Calculated properties

SiH2(NHtBu)2 adsorbed on bare Cu2O(111), coverage 0.81 per nm², reacted: split into SiC8H21N2 (on Cu and O) and OH (with O from the surface, unbound), 1 Si-H bond opened
functional: ωB97M-V//r2SCAN+rVV10
remark: not checked against measurements; other products may be lower
reactive adsorption energy from the gas (negative if exothermic): -2.68 eV

α-cristobalite SiO2(101) with 4.9 single silanols per nm², reaction O-V(NMe2)3* → O-VH(NMe2)2* + MeN=CH2 (β-hydride elimination; following O-H* + V(NMe2)4 → O-V(NMe2)3* + HNMe2; the grafted V is bonded to one O of the surface), 1.63 nm² cell
functional: rev-vdW-DF2//r2SCAN+rVV10
remark: not checked against measurements; the reference surface isn't in its lowest form
activation barrier (from the start of the path): 2.15 eV
reverse barrier (from the adsorbed products): 0.67 eV
overall barrier (largest rise from any state to a later one, desorption included): 2.29 eV

second intermediate in the aqueous cleavage of the Ge-O bond of GeF3-OSi(OH)3 (a cluster model of a silicate of Ge) by HF with H3O⁺, 3 further explicit waters, etchant at 1 mol/L, its parts already together, associative path; at this point: adduct
functional: ωB97M-V/SMD//B3LYP-D4
Ge-O Wiberg bond order (bond to the leaving group): 0.61
intrinsic atomic orbital charge on the central Ge: 1.87 e
intrinsic atomic orbital charge on the leaving O: -0.99 e

amorphous phase of In-Ga-Zn-O with 3:2:1 cation stoichiometry, O atom (bonded to 1 In, 1 Ga and 1 Zn; to 1 In, 1 Ga and 2 Zn without the defect; 3.30 Å from the defect) at an O vacancy with one H 2.4 Å away (charge -1; as H on metal; the missing O was bonded to 1 In, 1 Ga and 2 Zn; the metals nearest to the vacant site are In at 1.7 Å, In at 1.9 Å, Ga at 2.5 Å, In at 2.5 Å and In at 3.4 Å)
functional: DFT-r2SCAN
remark: such values missed their lab check; a learned potential made the glass; it may ionize in a larger cell; metals trap two of the electrons, and in HSE06 such forms are almost never as stable as charge +1
quadrupole coupling C_Q of ¹⁷O: -3.98 MHz
field-gradient asymmetry η: 0.72

wurtzite GaN in P63mc, Nb on Ga's site, in its lowest form at each charge
functional: DD-r2SCAN
remark: not checked against measurements
relaxation volume (charge 0): 7.0 Å³
slope of the formation energy with tensile biaxial strain in the (001) plane (charge 0): -196 meV/%
slope of the formation energy with tensile strain under uniaxial stress along [100] (charge 0): -66 meV/%

β-Si3N4(0001) with 6.0 NH2 and 6.0 NH per nm², etch step (*N)2(*NH)SiH + HCl(g) → (*N)2(*NH)SiCl + H2(g) (HCl replacing H), 1.50 nm² cell
functional: HSE06-D3(BJ)//r2SCAN+rVV10 with a ωB97M-V cluster correction
remark: r2SCAN+rVV10 missed its lab check on barriers; a higher saddle may lie on the way; a proton is already shared or passed in the adsorbed state
activation barrier (from the adsorbed state): 1.99 eV

ordered Hf0.5Zr0.5O2 in #2, Ba-on-Zr substitution, an ordered alloy
functional: DFT-HSE06
distance from the Ba atom to its nearest neighbour, O (charge +4): 2.42 Å
displacement of the Ba atom from the lattice site (charge +4): 0.41 Å
distance from the Ba atom to its nearest neighbour, O (charge 0): 2.36 Å
displacement of the Ba atom from the lattice site (charge 0): 0.60 Å
distance from the Ba atom to its nearest neighbour, O (charge -2): 2.35 Å
displacement of the Ba atom from the lattice site (charge -2): 0.23 Å

excess boron atom in a-Ta4N5, mean over cells, without zero-point energy
functional: RPBE on rescaled r2SCAN geometries
remark: not checked against measurements; a most stable site has a host atom moved to another place, and a lower one may have been missed; a learned potential made the glass
solution energy at the most stable site (per atom, from α-rhombohedral B): -0.43 eV

wurtzite AlN with Mg on 25% of the cation sites and Hf on 25% of the cation sites, with the dopants filling whole columns along c, stress-free, Al24Mg12Hf12N48 cell, single domain
functional: DFT (LDA)
remark: the same calculation in r2SCAN+rVV10 missed its lab check
piezoelectric constant d33: 34.8 pm/V
piezoelectric constant d31: -12.2 pm/V
piezoelectric constant d15: -2.0 pm/V
piezoelectric constant d33,f of a clamped film (along c): 17.75 pm/V

m-hafnium(IV) oxide, F-on-O substitution complexed with a Nb-on-Hf substitution, in its lowest form at each charge
functional: DD-r2SCAN
remark: not checked against measurements
transition level above valence band (+1/0): 4.48 eV
pressure coefficient of the transition level's height above the valence band (+1/0): 28 meV/GPa
pressure coefficient of the transition level's depth below the conduction band (+1/0): -20 meV/GPa

WC (11-25) twin boundary
functional: r2SCAN + Landauer transport
remark: this method missed its lab check on pure metals' clean boundaries
specific resistance: 6.72 fΩ m²
mean electron reflection probability: 62.4 %
Landauer conductance per area: 0.09277 ×10¹⁵ S/m²

gas-phase dissociative electron attachment e⁻ + SiCl4(NHMe2) → SiCl3(NHMe2)⁻ (as loosely held pieces) + Cl
functional: CCSD(T)//ωB97X-D3(BJ)
remark: not checked against measurements
thermochemical threshold energy at 0 K: 1.49 eV

rutile tin(IV) oxide in #136, F-on-O substitution complexed with an In-on-Sn substitution, charge +1, spin 1/2, about Cs symmetry, nucleus: Sn with 6 O at 2.05 to 2.08 Å, 4.87 Å from the atom with the most spin, mean of 2 alike
functional: r2SCAN on HSE06 geometries
remark: the isotropic part lacks core polarization
isotropic ¹¹⁹Sn hyperfine coupling a: 24.1 MHz
axial ¹¹⁹Sn hyperfine coupling b (A∥ = a + 2b): -0.56 MHz

(111)-oriented copper with 6.1 × 10¹⁴ nitrogen atoms/cm² added to its bare surface, recoil ejection of N from the surface, kick along the outward normal to the N atom, which has 4 N-Cu bonds to the surface and lies 0.16 Å below the highest atom, 0.66 nm² cell at 0 K
functional: r2SCAN+rVV10 on r2SCAN geometries
remark: the same calculation in r2SCAN missed its lab check on differences between elements' cohesive energies
frozen-atom removal energy (to take neutral N far away with every atom frozen): 5.47 eV

platinum dialuminide (PtAl2) in #225, fluorite-type structure, in biaxial tension in (100), equal strains in the plane, free along its normal
functional: RPBE
mean in-plane true stress (at 0.8% biaxial strain): 1.09 GPa
mean in-plane true stress (at 2% biaxial strain): 2.76 GPa
mean in-plane true stress (at 4% biaxial strain): 5.76 GPa
mean in-plane true stress (at 6% biaxial strain): 8.72 GPa
mean in-plane true stress (at 8% biaxial strain): 11.3 GPa
mean in-plane true stress (at 10% biaxial strain): 13.6 GPa

non-crystalline In-Ga oxide of metal composition In:Ga = 2:1, O atom (bonded to 2 In and 1 Ga; 2.86 Å from the defect) at interstitial H (charge -1; as a hydroxyl; nearest metals In at 2.5 Å, Ga at 2.6 Å, In at 2.6 Å, In at 2.7 Å and In at 3.3 Å)
functional: DFT-r2SCAN
remark: not checked against measurements; a learned potential made the glass; metals trap two of the electrons, and in HSE06 such forms are almost never as stable as charge +1; without the cell's charged background, about 0.2 eV higher per unit of positive charge; with the core hole its sign may differ
initial-state O 1s binding-energy shift (relative to its element's mean in the defect-free film): -0.62 eV
initial-state O 1s binding-energy shift (relative to the same atom without the defect): -0.13 eV